Relaxed structures from a DFT study of TaBr5 adsorbed on Al-terminated Al3Ta(110) precovered with 3.6 CH3CH(CH2)CH3 per nm²

They can include metastable forms and reference structures, such as a clean host or a free molecule. Learned potentials proposed many of the starting structures, and made any amorphous part.

A slab (Al66Br5C20H45Ta19, net moment 0.9 μB), relaxed in rev-vdW-DF2 with the first 48 atoms held:
155
Lattice="10.8783 0 0 -2.7196 12.8247 0 0 0 27.5" pbc="T T F"
Al 1.36 2.138 6
Al 4.079 2.138 6
Al 6.799 2.138 6
Al 9.518 2.138 6
Al -1.36 6.412 6
Al 1.36 6.412 6
Al 4.079 6.412 6
Al 6.799 6.412 6
Al -1.36 10.687 6
Al 1.36 10.687 6
Al 4.079 10.687 6
Al 6.799 10.687 6
Al 0 0 7.36
Ta 2.72 0 7.36
Al 5.439 0 7.36
Ta 8.159 0 7.36
Ta 0 4.275 7.36
Al 2.72 4.275 7.36
Ta 5.439 4.275 7.36
Al 8.159 4.275 7.36
Al 0 8.55 7.36
Ta 2.72 8.55 7.36
Al 5.439 8.55 7.36
Ta 8.159 8.55 7.36
Al 1.36 2.138 8.72
Al 4.079 2.138 8.72
Al 6.799 2.138 8.72
Al 9.518 2.138 8.72
Al -1.36 6.412 8.72
Al 1.36 6.412 8.72
Al 4.079 6.412 8.72
Al 6.799 6.412 8.72
Al -1.36 10.687 8.72
Al 1.36 10.687 8.72
Al 4.079 10.687 8.72
Al 6.799 10.687 8.72
Ta 0 0 10.079
Al 2.72 0 10.079
Ta 5.439 0 10.079
Al 8.159 0 10.079
Al 0 4.275 10.079
Ta 2.72 4.275 10.079
Al 5.439 4.275 10.079
Ta 8.159 4.275 10.079
Ta 0 8.55 10.079
Al 2.72 8.55 10.079
Ta 5.439 8.55 10.079
Al 8.159 8.55 10.079
Al 1.355 2.135 11.404
Al 4.085 2.128 11.381
Al 6.804 2.139 11.361
Al -1.355 6.412 11.402
Al 1.35 6.413 11.424
Al -1.364 10.686 11.398
Al 1.358 10.693 11.373
Al 4.076 10.687 11.379
Al 9.5 2.147 11.5
Al 4.085 6.413 11.465
Al 6.82 6.411 11.507
Al 6.797 10.688 11.512
Ta 8.118 0.01 12.72
Ta 0.006 4.26 12.716
Ta 5.448 4.25 12.725
Ta 2.706 8.566 12.71
Ta 8.192 8.55 12.733
Al -0.005 8.548 12.882
Ta 0.045 12.799 12.87
Al 2.748 12.821 12.909
Al 10.833 0.006 13.014
Al 2.698 4.328 13.021
Al 8.18 4.313 13.048
Al 5.461 8.465 13.097
Al 6.816 2.127 13.961
Al 4.077 2.222 14.013
Al 1.412 10.541 14.01
Al 4.116 10.679 14.026
Al 1.323 2.148 14.078
Al -1.306 6.451 14.081
Al -1.415 10.643 14.062
Al 1.327 6.493 14.166
Al 4.079 6.32 14.267
Al 9.466 2.126 14.417
Al 6.844 6.384 14.418
Al 6.763 10.646 14.396
Ta 0.664 12.638 15.735
C 0.114 6.333 15.95
H -0.804 5.689 15.979
H 0.829 5.499 16.132
H 2.682 3.908 16.192
C 3.514 6.503 16.204
Br 4.977 1.877 16.293
H 2.453 6.765 16.279
H 7.339 7.875 16.281
Br 2.928 11.287 16.287
C 6.694 11.271 16.337
H 7.523 12.003 16.315
Br 1.379 1.363 16.411
C 9.372 2.736 16.371
H -0.606 3.376 16.446
H 8.526 3.445 16.387
C 6.876 6.876 16.399
H 4 7.468 16.449
H 1.365 8.821 16.387
Br -0.925 10.629 16.43
H 5.778 11.882 16.401
H 5.843 7.072 16.719
H 7.454 0.806 17.018
H 6.761 4.176 17.018
H 4.803 4.988 16.991
H -0.947 7.805 17.064
H 5.018 9.222 17.098
C 2.816 4.289 17.217
C 3.828 5.426 17.247
H 8.639 5.932 17.166
C 0.017 7.274 17.182
C 1.099 8.347 17.343
H 9.896 0.895 17.383
H 7.52 9.556 17.362
C 7.615 6.13 17.518
C 9.303 1.796 17.597
H 1.83 4.606 17.587
C 6.815 10.377 17.581
H 3.136 3.448 17.849
H 2.019 7.942 17.779
C 7.89 1.305 17.895
C 7.022 4.778 17.902
H 0.748 9.134 18.027
C 5.47 9.755 17.95
H 7.221 2.127 18.187
H 4.765 10.537 18.273
Br 0.741 12.613 18.428
H 7.745 4.21 18.499
H 6.123 4.894 18.518
H -0.745 5.627 18.452
C -0.031 6.46 18.486
H 8.257 7.928 18.623
H 8.332 11.621 18.584
H 7.889 0.576 18.72
H 0.095 2.741 18.66
H 0.957 6.034 18.703
C 3.911 6.002 18.668
H 4.66 6.803 18.739
C 9.933 2.433 18.845
C 7.712 6.987 18.791
H 5.573 9.043 18.781
C 7.369 11.135 18.798
H 2.946 6.428 18.978
H 6.662 11.913 19.124
H 9.376 3.323 19.176
H 6.705 7.243 19.151
H -0.296 7.11 19.334
H 4.171 5.221 19.4
H 8.217 6.439 19.601
H 7.519 10.447 19.647
H 9.942 1.716 19.683

A slab (Al66Br5C20H45Ta19, net moment 0.5 μB), relaxed in rev-vdW-DF2 with the first 48 atoms held:
155
Lattice="10.8783 0 0 -2.7196 12.8247 0 0 0 27.5" pbc="T T F"
Al 1.36 2.138 6
Al 4.079 2.138 6
Al 6.799 2.138 6
Al 9.518 2.138 6
Al -1.36 6.412 6
Al 1.36 6.412 6
Al 4.079 6.412 6
Al 6.799 6.412 6
Al -1.36 10.687 6
Al 1.36 10.687 6
Al 4.079 10.687 6
Al 6.799 10.687 6
Al 0 0 7.36
Ta 2.72 0 7.36
Al 5.439 0 7.36
Ta 8.159 0 7.36
Ta 0 4.275 7.36
Al 2.72 4.275 7.36
Ta 5.439 4.275 7.36
Al 8.159 4.275 7.36
Al 0 8.55 7.36
Ta 2.72 8.55 7.36
Al 5.439 8.55 7.36
Ta 8.159 8.55 7.36
Al 1.36 2.138 8.72
Al 4.079 2.138 8.72
Al 6.799 2.138 8.72
Al 9.518 2.138 8.72
Al -1.36 6.412 8.72
Al 1.36 6.412 8.72
Al 4.079 6.412 8.72
Al 6.799 6.412 8.72
Al -1.36 10.687 8.72
Al 1.36 10.687 8.72
Al 4.079 10.687 8.72
Al 6.799 10.687 8.72
Ta 0 0 10.079
Al 2.72 0 10.079
Ta 5.439 0 10.079
Al 8.159 0 10.079
Al 0 4.275 10.079
Ta 2.72 4.275 10.079
Al 5.439 4.275 10.079
Ta 8.159 4.275 10.079
Ta 0 8.55 10.079
Al 2.72 8.55 10.079
Ta 5.439 8.55 10.079
Al 8.159 8.55 10.079
Al 4.074 10.69 11.346
Al 1.344 2.129 11.404
Al 4.082 2.124 11.393
Al 6.802 2.146 11.351
Al 1.362 6.403 11.376
Al 4.083 6.404 11.423
Al -1.371 10.684 11.408
Al 1.351 10.694 11.376
Al 9.505 2.159 11.506
Al -1.346 6.413 11.492
Al 6.815 6.415 11.503
Al 6.795 10.688 11.509
Ta 8.107 0.021 12.725
Ta 0.043 4.276 12.732
Ta 5.446 4.256 12.731
Ta 2.721 8.584 12.689
Ta 8.174 8.557 12.741
Al 5.448 0.004 12.916
Al 2.731 4.23 12.941
Ta 0.014 12.806 12.899
Al 0.009 8.499 12.984
Al 8.093 12.821 13.017
Al 8.197 4.416 13.085
Al 5.455 8.482 13.051
Al 6.818 2.156 13.927
Al 4.107 10.687 13.94
Al 1.436 6.37 14.03
Al 1.404 10.604 14.02
Al 1.3 2.138 14.072
Al 4.112 2.198 14.056
Al 4.071 6.323 14.118
Al -1.414 10.615 14.065
Al 9.451 2.177 14.413
Al 6.788 6.447 14.436
Al -1.301 6.537 14.389
Al 6.742 10.618 14.393
Ta 0.322 12.702 15.805
C 2.924 6.582 15.871
H 1.875 6.93 16
H 3.429 7.562 16.022
H 2.217 3.94 16.085
H 8.246 3.41 16.34
H 0.304 5.802 16.292
C -0.686 6.282 16.329
Br 2.426 11.169 16.324
C 6.463 11.223 16.322
H 5.507 11.774 16.319
H 7.235 12.016 16.34
Br 4.574 1.899 16.433
C 9.116 2.729 16.36
C 6.535 6.863 16.429
Br 1.083 1.415 16.452
H 9.984 3.394 16.525
H 7.058 7.838 16.454
H 0.598 8.7 16.468
Br -1.228 10.72 16.477
H 9.546 5.412 16.551
H 5.471 7.12 16.576
H 7.203 0.777 16.762
H 6.33 4.127 16.777
H 4.274 5.203 16.756
C 3.276 5.597 17.003
C 2.34 4.402 17.075
H 4.755 9.218 17.066
H 9.633 0.882 17.375
H 1.341 4.682 17.441
H 8.099 5.845 17.444
H 7.252 9.525 17.422
C 8.984 1.753 17.549
C -0.715 7.277 17.504
H -1.658 7.853 17.455
C 0.45 8.267 17.469
C 7.033 6.019 17.615
C 6.548 10.36 17.592
C 7.572 1.203 17.709
H 2.734 3.64 17.763
C 6.41 4.632 17.753
H 1.385 7.777 17.758
C 5.181 9.765 17.924
H 6.87 1.985 18.026
H 5.414 4.658 18.21
H 0.298 9.094 18.177
H 4.478 10.567 18.198
H 7.035 4.012 18.409
C 3.354 6.268 18.381
H 3.917 7.21 18.356
H 7.532 0.407 18.468
H 8.043 11.606 18.63
Br 0.398 12.647 18.553
H -0.36 2.722 18.779
H 2.353 6.483 18.775
H 5.241 9.074 18.777
C 7.065 11.137 18.813
C 9.468 2.4 18.855
C -0.663 6.543 18.856
H 7.463 7.72 18.939
H 9.418 5.797 18.966
H 0.293 6.008 18.963
C 6.915 6.766 18.952
H 8.867 3.287 19.11
H 3.837 5.597 19.108
H 6.359 11.931 19.098
H 5.866 6.981 19.194
H 9.394 1.691 19.696
H -0.742 7.254 19.694
H 7.173 10.464 19.68
H 7.321 6.158 19.776

A slab (Al66Br5C20H45Ta19, net moment 0.8 μB), relaxed in rev-vdW-DF2 with the first 48 atoms held:
155
Lattice="10.8783 0 0 -2.7196 12.8247 0 0 0 27.5" pbc="T T F"
Al 1.36 2.138 6
Al 4.079 2.138 6
Al 6.799 2.138 6
Al 9.518 2.138 6
Al -1.36 6.412 6
Al 1.36 6.412 6
Al 4.079 6.412 6
Al 6.799 6.412 6
Al -1.36 10.687 6
Al 1.36 10.687 6
Al 4.079 10.687 6
Al 6.799 10.687 6
Al 0 0 7.36
Ta 2.72 0 7.36
Al 5.439 0 7.36
Ta 8.159 0 7.36
Ta 0 4.275 7.36
Al 2.72 4.275 7.36
Ta 5.439 4.275 7.36
Al 8.159 4.275 7.36
Al 0 8.55 7.36
Ta 2.72 8.55 7.36
Al 5.439 8.55 7.36
Ta 8.159 8.55 7.36
Al 1.36 2.138 8.72
Al 4.079 2.138 8.72
Al 6.799 2.138 8.72
Al 9.518 2.138 8.72
Al -1.36 6.412 8.72
Al 1.36 6.412 8.72
Al 4.079 6.412 8.72
Al 6.799 6.412 8.72
Al -1.36 10.687 8.72
Al 1.36 10.687 8.72
Al 4.079 10.687 8.72
Al 6.799 10.687 8.72
Ta 0 0 10.079
Al 2.72 0 10.079
Ta 5.439 0 10.079
Al 8.159 0 10.079
Al 0 4.275 10.079
Ta 2.72 4.275 10.079
Al 5.439 4.275 10.079
Ta 8.159 4.275 10.079
Ta 0 8.55 10.079
Al 2.72 8.55 10.079
Ta 5.439 8.55 10.079
Al 8.159 8.55 10.079
Al 1.356 2.134 11.402
Al 4.085 2.129 11.389
Al 6.802 2.141 11.357
Al -1.351 6.412 11.407
Al 1.353 6.416 11.407
Al -1.366 10.686 11.398
Al 1.358 10.695 11.376
Al 4.072 10.686 11.37
Al 9.501 2.15 11.493
Al 4.088 6.41 11.489
Al 6.82 6.409 11.507
Al 6.791 10.684 11.507
Ta 8.113 0.016 12.72
Ta 5.457 4.248 12.733
Ta 0.014 4.256 12.716
Ta 8.187 8.546 12.734
Ta 2.706 8.566 12.717
Al 5.462 0.002 12.909
Al -0.004 8.569 12.879
Ta 0.039 12.793 12.877
Al 10.83 0.003 13.002
Al 2.709 4.322 13.031
Al 8.191 4.332 13.022
Al 5.455 8.438 13.135
Al 6.812 2.138 13.945
Al 4.087 2.218 14.033
Al 1.416 10.563 14.018
Al 4.112 10.675 14.002
Al 1.33 2.138 14.072
Al -1.272 6.472 14.101
Al 1.354 6.496 14.103
Al -1.419 10.634 14.065
Al 9.467 2.127 14.396
Al 4.084 6.274 14.359
Al 6.839 6.379 14.427
Al 6.755 10.655 14.364
Ta 0.54 12.656 15.755
C 0.093 6.369 15.891
H -0.645 5.536 15.988
H 2.463 3.914 16.134
H 0.986 5.722 16.052
C 9.279 2.757 16.336
H 8.422 3.453 16.315
C 3.574 6.434 16.328
H 7.563 7.803 16.311
Br 2.803 11.323 16.278
C 6.637 11.261 16.305
H 7.472 11.985 16.335
Br 1.22 1.312 16.405
Br 4.771 1.911 16.364
H -0.71 3.407 16.443
H 8.48 6.313 16.42
C 7.448 6.703 16.366
H 2.59 6.913 16.364
Br -0.986 10.615 16.448
H 5.723 11.878 16.366
H 1.39 8.803 16.456
H 4.243 7.262 16.63
H 5.002 9.144 16.821
H 7.322 0.864 16.94
H -1.011 7.887 16.921
H 6.501 4.235 17
C -0.089 7.311 17.11
C 2.544 4.247 17.182
H 4.588 4.757 17.19
H 7.47 9.543 17.305
H 9.757 0.911 17.372
C 3.642 5.289 17.351
C 1.032 8.318 17.376
H 1.559 4.621 17.494
C 6.71 10.319 17.511
C 9.172 1.822 17.566
H 5.695 6.591 17.561
C 6.742 6.301 17.667
C 5.372 9.621 17.744
C 7.745 1.356 17.828
H 2.751 3.363 17.801
C 6.827 4.798 17.889
H 1.894 7.848 17.864
H 7.089 2.194 18.102
H 7.868 4.514 18.091
H 0.677 9.106 18.056
H 4.616 10.351 18.072
H -1.091 5.722 18.252
C -0.306 6.48 18.381
H 5.44 8.853 18.527
Br 0.612 12.605 18.47
H 7.709 0.629 18.654
H -0.066 2.779 18.666
H 0.615 5.954 18.666
H 7.551 8.054 18.747
H 8.118 11.552 18.663
C 9.772 2.459 18.828
H 6.223 4.471 18.751
C 3.617 5.778 18.811
C 7.145 11.052 18.788
C 7.275 7.008 18.929
H 4.368 6.553 19.014
H 2.636 6.203 19.068
H 6.402 11.817 19.063
H 9.195 3.34 19.151
H -0.586 7.131 19.223
H 8.157 6.496 19.331
H 3.798 4.938 19.501
H 7.23 10.352 19.636
H 9.77 1.739 19.662
H 6.511 6.992 19.724

A slab (Al66Br5C20H45Ta19, net moment 0.3 μB), relaxed in rev-vdW-DF2 with the first 48 atoms held:
155
Lattice="10.8783 0 0 -2.7196 12.8247 0 0 0 27.5" pbc="T T F"
Al 1.36 2.138 6
Al 4.079 2.138 6
Al 6.799 2.138 6
Al 9.518 2.138 6
Al -1.36 6.412 6
Al 1.36 6.412 6
Al 4.079 6.412 6
Al 6.799 6.412 6
Al -1.36 10.687 6
Al 1.36 10.687 6
Al 4.079 10.687 6
Al 6.799 10.687 6
Al 0 0 7.36
Ta 2.72 0 7.36
Al 5.439 0 7.36
Ta 8.159 0 7.36
Ta 0 4.275 7.36
Al 2.72 4.275 7.36
Ta 5.439 4.275 7.36
Al 8.159 4.275 7.36
Al 0 8.55 7.36
Ta 2.72 8.55 7.36
Al 5.439 8.55 7.36
Ta 8.159 8.55 7.36
Al 1.36 2.138 8.72
Al 4.079 2.138 8.72
Al 6.799 2.138 8.72
Al 9.518 2.138 8.72
Al -1.36 6.412 8.72
Al 1.36 6.412 8.72
Al 4.079 6.412 8.72
Al 6.799 6.412 8.72
Al -1.36 10.687 8.72
Al 1.36 10.687 8.72
Al 4.079 10.687 8.72
Al 6.799 10.687 8.72
Ta 0 0 10.079
Al 2.72 0 10.079
Ta 5.439 0 10.079
Al 8.159 0 10.079
Al 0 4.275 10.079
Ta 2.72 4.275 10.079
Al 5.439 4.275 10.079
Ta 8.159 4.275 10.079
Ta 0 8.55 10.079
Al 2.72 8.55 10.079
Ta 5.439 8.55 10.079
Al 8.159 8.55 10.079
Al 1.346 2.14 11.361
Al 6.786 2.14 11.359
Al -1.351 6.413 11.363
Al 4.092 6.407 11.365
Al -1.359 10.694 11.396
Al 4.08 10.684 11.375
Al 6.799 10.688 11.425
Al 4.067 2.137 11.498
Al 9.5 2.142 11.491
Al 1.371 6.407 11.496
Al 6.812 6.409 11.503
Al 1.36 10.684 11.497
Ta 2.669 0.007 12.737
Ta -0.012 4.275 12.739
Ta 5.439 4.275 12.749
Ta 2.773 8.539 12.739
Ta 8.198 8.565 12.758
Ta 5.398 12.82 12.752
Al 10.828 0.025 12.989
Al 2.716 4.276 12.999
Al 8.154 4.283 13.033
Al 5.493 8.525 13.002
Al 0.061 8.585 13.038
Al 2.658 12.814 13.011
Al 6.778 2.14 13.948
Al -1.338 6.423 13.949
Al 1.343 2.143 13.956
Al 4.106 6.406 13.957
Al -1.374 10.727 14.024
Al 4.085 10.671 13.963
Al 6.793 10.688 14.133
Al 4.053 2.126 14.344
Al 9.5 2.103 14.345
Al 1.388 6.444 14.348
Al 6.806 6.444 14.381
Al 1.36 10.729 14.387
H 7.156 3.324 16.156
H 4.261 7.25 16.216
H 3.264 12.388 16.241
C 4.263 1.904 16.342
H 0.719 5.032 16.336
C 1.409 5.895 16.304
H -0.595 7.823 16.256
H 2.249 9.449 16.345
C 9.658 1.984 16.367
H 1.725 2.995 16.384
C 6.995 6.546 16.396
C 1.495 10.26 16.357
H 3.814 0.916 16.544
H 5.343 1.785 16.524
H 2.415 5.482 16.498
H -0.152 1.851 16.598
H 7.838 5.863 16.616
H 7.383 7.562 16.598
H 0.535 9.77 16.601
H 9.155 1.038 16.655
H 9.426 4.104 16.731
Br -1.52 12.042 16.69
Br 6.55 10.249 16.86
H 3.964 3.944 17.007
H 5.486 5.198 17.114
C 7.566 3.105 17.161
C 9.088 3.149 17.185
C 4.657 7.167 17.249
C -0.416 7.354 17.241
C 3.213 11.897 17.228
C 3.69 2.922 17.333
H -1.108 6.501 17.34
H 1.687 7.766 17.34
H 4.011 11.138 17.268
C 2.174 2.824 17.38
C 5.845 6.215 17.357
C 1.026 6.886 17.406
H 7.224 2.101 17.464
C 1.857 11.247 17.47
H 1.094 12.043 17.505
H 4.936 8.187 17.553
H 1.872 1.824 17.726
H 7.118 3.834 17.847
H 3.826 6.839 17.889
H -0.695 8.093 18.006
H 3.439 12.66 17.988
H 1.739 3.571 18.058
C 9.562 3.134 18.645
C 4.245 2.708 18.75
H -0.222 3.091 18.72
Ta 7.969 11.434 18.663
H 5.337 2.813 18.782
C 6.323 6.216 18.818
C 1.198 6.284 18.809
C 1.844 10.553 18.841
H 2.599 9.749 18.874
H 0.499 5.446 18.961
H 7.204 5.574 18.966
H 2.219 5.902 18.969
H 3.989 1.696 19.107
H 6.607 7.237 19.119
H 0.861 10.103 19.052
H 9.157 2.257 19.172
H 9.215 4.034 19.181
H 3.811 3.433 19.459
H 5.529 5.871 19.501
H 0.995 7.038 19.588
Br 5.911 12.306 19.637
H 2.071 11.265 19.651
Br 8.567 9.391 19.79
Br 1.218 0.079 20.071

A slab (Al66Br5C20H45Ta19), relaxed in rev-vdW-DF2 with the first 48 atoms held:
155
Lattice="10.8783 0 0 -2.7196 12.8247 0 0 0 27.5" pbc="T T F"
Al 1.36 2.138 6
Al 4.079 2.138 6
Al 6.799 2.138 6
Al 9.518 2.138 6
Al -1.36 6.412 6
Al 1.36 6.412 6
Al 4.079 6.412 6
Al 6.799 6.412 6
Al -1.36 10.687 6
Al 1.36 10.687 6
Al 4.079 10.687 6
Al 6.799 10.687 6
Al 0 0 7.36
Ta 2.72 0 7.36
Al 5.439 0 7.36
Ta 8.159 0 7.36
Ta 0 4.275 7.36
Al 2.72 4.275 7.36
Ta 5.439 4.275 7.36
Al 8.159 4.275 7.36
Al 0 8.55 7.36
Ta 2.72 8.55 7.36
Al 5.439 8.55 7.36
Ta 8.159 8.55 7.36
Al 1.36 2.138 8.72
Al 4.079 2.138 8.72
Al 6.799 2.138 8.72
Al 9.518 2.138 8.72
Al -1.36 6.412 8.72
Al 1.36 6.412 8.72
Al 4.079 6.412 8.72
Al 6.799 6.412 8.72
Al -1.36 10.687 8.72
Al 1.36 10.687 8.72
Al 4.079 10.687 8.72
Al 6.799 10.687 8.72
Ta 0 0 10.079
Al 2.72 0 10.079
Ta 5.439 0 10.079
Al 8.159 0 10.079
Al 0 4.275 10.079
Ta 2.72 4.275 10.079
Al 5.439 4.275 10.079
Ta 8.159 4.275 10.079
Ta 0 8.55 10.079
Al 2.72 8.55 10.079
Ta 5.439 8.55 10.079
Al 8.159 8.55 10.079
Al 1.36 2.136 11.406
Al 4.084 2.141 11.38
Al 9.518 2.134 11.394
Al 4.068 6.42 11.368
Al 9.501 6.413 11.37
Al 1.375 10.686 11.351
Al 6.813 10.682 11.382
Al 6.805 2.138 11.49
Al 1.342 6.421 11.495
Al 6.784 6.411 11.506
Al -1.341 10.679 11.496
Al 4.093 10.694 11.503
Ta 2.764 0.005 12.736
Ta 8.22 0.001 12.744
Ta 5.383 4.268 12.74
Ta -0.039 4.266 12.751
Ta 8.166 8.54 12.77
Ta 2.72 8.562 12.758
Al 5.499 0.032 12.975
Al 8.097 4.236 13.021
Al 2.669 4.306 12.989
Al 0.002 8.538 13.037
Al 5.441 8.556 13.047
Al -2.664 12.788 12.979
Al 1.389 10.681 13.936
Al 1.367 2.131 14.049
Al 9.545 2.104 14.013
Al 4.061 2.169 13.982
Al 4.049 6.412 13.962
Al 9.478 6.402 13.967
Al 6.823 10.689 13.992
Al 1.346 6.363 14.345
Al 6.798 2.095 14.394
Al 6.765 6.361 14.359
Al -1.341 10.734 14.35
Al 4.112 10.75 14.356
H 4.314 1.129 16.139
H 3.262 4.52 16.196
H 2.89 11.971 16.197
H -1.492 12.357 16.242
H 9.074 5.525 16.282
C 6.421 6.235 16.348
C 1.145 6.323 16.347
C 3.665 11.186 16.285
C -1.054 11.338 16.278
C 6.888 2.092 16.413
H 0.035 11.505 16.396
H 6.143 5.179 16.517
H 5.498 6.814 16.542
H 7.728 2.776 16.644
H 0.48 5.469 16.57
H 0.573 7.234 16.594
H 7.495 9.725 16.568
H 7.231 1.091 16.731
H 5.266 3.456 16.747
H -1.064 8.607 16.71
H 2.476 9.434 16.746
H 4.551 11.705 16.702
H 4.932 8.837 16.804
H 3.151 6.937 16.882
H 7.897 7.642 17.026
C 4.523 1.497 17.165
C 5.648 2.527 17.207
C 2.97 4.821 17.218
C 2.381 6.228 17.248
C 8.678 5.671 17.308
C 7.515 6.654 17.335
C 3.208 10.095 17.258
H 7.267 11.357 17.258
Br -0.15 2.06 17.407
C 7.774 10.389 17.407
C -1.591 10.562 17.478
H 3.581 1.903 17.563
H 2.225 4.09 17.577
C -0.877 9.219 17.609
H 8.363 4.675 17.658
C 4.404 9.249 17.68
H 0.21 9.36 17.696
H 4.789 0.606 17.754
H 3.861 4.75 17.858
H 9.516 6.006 17.936
H 5.123 9.873 18.234
H 1.615 11.25 18.23
H 4.109 8.415 18.332
H 7.376 9.934 18.327
H -1.368 11.15 18.391
H -1.219 8.648 18.487
C 2.525 10.691 18.497
C 5.98 2.831 18.675
C 2.04 6.608 18.695
H 6.78 3.58 18.763
C 6.983 6.788 18.768
H 6.193 7.548 18.834
H 1.635 7.629 18.76
H 3.208 11.388 19.012
H 6.56 5.831 19.117
H 1.278 5.918 19.095
H 6.321 1.916 19.185
H 5.097 3.208 19.218
H 2.242 9.908 19.219
H 2.925 6.545 19.349
Br 8.709 0.076 19.464
H 7.788 7.073 19.467
Br 2.007 0.872 19.885
Ta -0.321 1.601 19.912
Br -0.823 3.943 20.312
Br 10.41 1.093 22.334

A slab (Al66Br5C20H45Ta19), relaxed in rev-vdW-DF2 with the first 48 atoms held:
155
Lattice="10.8783 0 0 -2.7196 12.8247 0 0 0 27.5" pbc="T T F"
Al 1.36 2.138 6
Al 4.079 2.138 6
Al 6.799 2.138 6
Al 9.518 2.138 6
Al -1.36 6.412 6
Al 1.36 6.412 6
Al 4.079 6.412 6
Al 6.799 6.412 6
Al -1.36 10.687 6
Al 1.36 10.687 6
Al 4.079 10.687 6
Al 6.799 10.687 6
Al 0 0 7.36
Ta 2.72 0 7.36
Al 5.439 0 7.36
Ta 8.159 0 7.36
Ta 0 4.275 7.36
Al 2.72 4.275 7.36
Ta 5.439 4.275 7.36
Al 8.159 4.275 7.36
Al 0 8.55 7.36
Ta 2.72 8.55 7.36
Al 5.439 8.55 7.36
Ta 8.159 8.55 7.36
Al 1.36 2.138 8.72
Al 4.079 2.138 8.72
Al 6.799 2.138 8.72
Al 9.518 2.138 8.72
Al -1.36 6.412 8.72
Al 1.36 6.412 8.72
Al 4.079 6.412 8.72
Al 6.799 6.412 8.72
Al -1.36 10.687 8.72
Al 1.36 10.687 8.72
Al 4.079 10.687 8.72
Al 6.799 10.687 8.72
Ta 0 0 10.079
Al 2.72 0 10.079
Ta 5.439 0 10.079
Al 8.159 0 10.079
Al 0 4.275 10.079
Ta 2.72 4.275 10.079
Al 5.439 4.275 10.079
Ta 8.159 4.275 10.079
Ta 0 8.55 10.079
Al 2.72 8.55 10.079
Ta 5.439 8.55 10.079
Al 8.159 8.55 10.079
Al 1.363 2.132 11.363
Al 6.806 2.14 11.369
Al -1.36 6.414 11.383
Al 1.36 6.416 11.412
Al 4.078 6.408 11.392
Al 1.356 10.694 11.351
Al 6.792 10.689 11.4
Al 4.082 2.132 11.495
Al 9.525 2.143 11.499
Al 6.799 6.405 11.488
Al -1.363 10.682 11.495
Al 4.068 10.7 11.489
Ta 5.446 4.262 12.741
Ta 2.703 8.548 12.742
Ta 8.151 8.533 12.745
Ta 0 12.81 12.747
Ta 8.158 0.022 12.768
Ta 0.023 4.292 12.754
Al 5.431 0.046 12.975
Al 2.742 4.239 12.996
Al 8.171 4.297 12.976
Al 5.426 8.535 13.047
Al -0.012 8.578 12.958
Al 8.159 12.805 13.059
Al 1.377 2.119 13.956
Al 6.81 2.155 13.98
Al -1.326 6.443 14.008
Al 4.064 6.382 14.014
Al 1.372 10.712 13.965
Al 6.786 10.674 14.024
Al 1.378 6.416 14.052
Al 6.803 6.418 14.307
Al -1.355 10.647 14.315
Al 4.089 10.723 14.277
Al 4.072 2.178 14.352
Al 9.526 2.167 14.352
H 2.277 4.183 15.981
H 2.019 10.795 16.013
C 3.135 10.706 16.098
H -0.961 9.032 16.218
C 9.76 2.533 16.336
C 6.907 6.076 16.295
H 5.397 8.374 16.258
C -1.099 10.13 16.256
C 4.098 2.133 16.373
H 7.003 2.322 16.45
H 9.669 3.634 16.44
H 7.174 5.005 16.361
H 3.255 9.659 16.437
H -2.536 12.529 16.413
H -0.05 2.32 16.53
H 4.757 5.948 16.533
H 4.5 1.137 16.635
H 1.988 1.751 16.652
H 4.843 2.872 16.721
H 7.748 6.642 16.737
H 7.665 10.143 16.685
H -0.173 10.551 16.69
H 3.637 12.701 16.753
C 2.358 3.844 17.029
H 5.687 11.249 17.003
H 8.853 0.745 17.113
C 2.78 2.378 17.121
C 5.63 6.364 17.094
C 5.422 7.868 17.24
C 8.606 10.489 17.17
C 3.554 11.692 17.199
C 8.911 1.812 17.389
C 7.495 2.364 17.442
Br 1.518 7.486 17.43
C -2.354 11.998 17.365
H 1.382 4.021 17.509
H 3.107 4.483 17.526
H 7.505 3.42 17.753
H 4.483 8.094 17.767
H 6.252 8.309 17.817
C 4.912 11.308 17.784
H -1.404 12.376 17.779
H 1.508 11.993 17.911
H 6.853 1.805 18.142
H 7.723 12.267 18.064
H 4.852 10.326 18.277
C 2.501 11.738 18.312
H 5.694 4.596 18.387
H 8.76 8.693 18.409
C 5.633 5.691 18.473
C 8.707 9.786 18.525
H 5.239 12.042 18.535
C 2.878 1.959 18.593
H 3.117 0.892 18.697
H -0.303 1.543 18.792
C 9.541 1.915 18.786
H 2.423 10.755 18.804
Br -1.084 5.834 18.924
H 4.721 5.94 19.039
H 1.934 2.152 19.128
H 3.675 2.532 19.096
H 9.56 2.965 19.12
H 6.499 6.035 19.063
H -1.259 10.115 19.051
H 2.759 12.484 19.082
H 7.845 10.023 19.171
H 8.966 1.337 19.53
Ta 0.985 6.936 19.788
Br 3.019 8.226 20.451
Br 1.85 4.881 20.72
Br -0.351 8.246 21.347
